DFT results

Within DFT-r2SCAN, zinc-blende Sn0.5Si0.5 (temperature: 300) is found to have a phonon thermal conductivity along the c axis at 300 K from r2SCAN Boltzmann transport calculations of 81.52 W/mK.
Ni2Pd3 in P4/nmm was studied in DFT-r2SCAN, where its net magnetization equals 0.54 μB/atom.
SrYHf2N4 in Imma was studied in DFT-r2SCAN, where its smallest principal value of ħω_p equals 4.58 eV, its principal plasma energy ratio ħω_p,mid/ħω_p,max equals 0.98, its solar absorptance of a flat surface equals 53 %, its visible light transmittance of a film 10 nm thick equals 90 %, its localised surface plasmon Q factor (−ε1/ε2) for 633 nm light equals 0.00 and its reflectivity R(λ = 633 nm) equals 3 %.
Be2SiO4 in I-4 (temperature: 300) was studied in Boltzmann equation in r²SCAN, where its average lattice thermal conductivity at 300 K from the Boltzmann transport equation with r2SCAN equals 83.27 W/mK, its r2SCAN BTE phonon thermal conductivity κph in the direction of poorest heat conduction at 300 K equals 78.05 W/mK, its κL,max/κL,min at 300 K (r2SCAN, BTE) equals 1.10, its mean relative spectral width of the phonon modes at 300 K from Boltzmann transport theory at the r²SCAN level equals 0.33 % and its off-diagonal fraction κOD/κL at 300 K (BTE, r2SCAN) equals 0.13 %.
Within perturbation theory (r²SCAN), KSrBiTeO6 in P21 (temperature: 300, bands: hse06, carriers: holes, doping: 19) is found to have an AMSET input high-frequency relative permittivity of 4.5.
The (010) face of Li2Zn2InGa5As8 in Pmm2 was studied in r²SCAN+rVV10, where its valence band maximum below the vacuum level equals 4.51 eV.
The (10-11) face of PbHgSe2 in P3m1 was studied in r²SCAN+rVV10, where its E_surf equals 0.41 J/m².
Within DFT-r2SCAN, the (1-11) face of Ge4TeO11 in P-1 is found to have an E_surf of 0.85 J/m².
Within DFT-r2SCAN, Fe2Co7Si3 in Immm is found to have a volume per atom of 10.8 Å^3/atom.
Within r²SCAN+U, ZnFeAl4O8 in F-43m is found to have a ΔHf of -2.92 eV per atom.
Zr2RhPtCuSn2 in R3m was studied in r²SCAN+rVV10, where its net magnetization equals 0.00 μB/atom.
AgFeV2O7 in P-1 was studied in Boltzmann equation in r²SCAN+U, where its relative contribution of phonon coherences to the lattice thermal conductivity at 300 K (BTE, r2SCAN+U) equals 36.52 % and its average frequency-normalised phonon broadening at 300 K from r2SCAN+U Boltzmann transport calculations equals 4.44 %.